Computed values

According to GGA-PBE, the (010) ordered Cd0.25Hg0.25Zn0.5S surface in Cm (t_film = 3.9 Å) has an electron affinity of 3.2 eV.

Experimentally, SnSe2 (P-3m1) has an electron affinity of 5.18 eV (n-type). According to PBEsol+D3, a 2D slab of CdI2-type SnSe2 (2 monolayers) has an electron affinity of 5.4 eV.

At the HSE06@PBE level, a 2D slab of Sn3SSe5 in Cm (1 ML) (remark: doubtful) shows an electron affinity of 5.0 eV.

At the revPBE level, the (11-20) YScInN3 surface in P3m1 (t_film = 6.7 Å) shows an electron affinity of 2.4 eV.

According to GGA-PBEsol, the (11-20) surface of Sn2GeSTe2 in P3m1 (8.4 Å film) has an electron affinity of 4.0 eV.

According to revPBE, a sheet of alpha-PbO in P4/nmm (1 layer) has an electron affinity of 1.8 eV.

At the r2SCAN meta-GGA level, the (110) TiS2 surface in Pca2_1 (t_film = 12.7 Å) shows an electron affinity of 4.9 eV.

According to PBE+D2, the (11-20) surface of Al3NPAs in P3m1 (7.3 Å film) has an electron affinity of 4.0 eV.

In experiments on Si3N4 (amorphous), the electron affinity is 2.1 eV. At the vdW-DF-cx level, the (0001) beta-Si3N4 surface (t_film = 7.3 Å) shows an electron affinity of 3.9 eV.

According to r2SCAN meta-GGA, the (11-20) ordered Sc0.5Al0.5N surface in R3m (t_film = 11.5 Å) has an electron affinity of 1.9 eV.

In experiments on CuSbSe2 (Pnma), the electron affinity is 3.84 eV (hydrazine solution-processed film, from valence band edge plus gap). At the HSE06 hybrid DFT level, the (010) surface of příbramite (CuSbSe2) in Pnma (10.1 Å film) shows an electron affinity of 4.4 eV.

At the PBE0@PBE level, a sheet of InGaSe2 in R3m (4 layers) (remark: doubtful) shows an electron affinity of 4.0 eV.

According to GGA-PBE, the (11-20) surface of Ca4Sb2Se in P-6m2 (5.0 Å film) has an electron affinity of 1.5 eV.

At the HSE06@PBE level, a 2D slab of 3R-MoSe2 in R3m (1 ML) (remark: doubtful: the step to a band edge, which was taken from another method's bands, may not hold here) shows an electron affinity of 3.5 eV.

When the (110) surface of GaAs (F-43m) is measured, the electron affinity is 4.07 eV (single crystal, (110) face, photoelectric threshold minus gap). According to r2SCAN meta-GGA, the (110) GaAs surface (t_film = 10.1 Å) has an electron affinity of 4.1 eV.

At the GGA-PBE level, the (110) ordered PbTe0.5S0.5 surface in P4/mmm (t_film = 12.6 Å) shows an electron affinity of 3.9 eV.

According to GGA-PBE, the (100) ordered Ba1.5Sr0.5Bi surface in Immm (t_film = 10.6 Å) has an electron affinity of 2.3 eV.

According to GGA-PBE, the (010) monoclinic Ga2S3 surface in Cc (t_film = 13.1 Å) has an electron affinity of 4.4 eV.

Measurements on BN (cubic, F-43m) find an electron affinity of -0.3 eV. According to GGA-PBEsol, a sheet of BN in P-6m2 (3 layers) has an electron affinity of 1.5 eV.

According to r2SCAN meta-GGA, the (11-20) InAl2AsSb2 surface in P3m1 (t_film = 8.7 Å) has an electron affinity of 4.0 eV.

In experiments on SnO2 (P42/mnm), the electron affinity is 4.8 eV. According to GGA-PBE, the (010) α-PbO2-type SnO2 surface (t_film = 11.7 Å) has an electron affinity of 6.3 eV.

According to PBE+D4, the (311) SrH2 surface in Fm-3m (t_film = 10.6 Å) has an electron affinity of 1.9 eV.

According to HSE06@PBE, the (101) TlGaTe2 surface in I4/mcm (t_film = 10.5 Å) has an electron affinity of 4.0 eV.

At the GGA-PBE level, a neutral Mo-on-W antisite in a sheet of WMoTe4 (under +0.8% of biaxial strain in its plane, 36-atom cell) shows an electron affinity of 3.8 eV.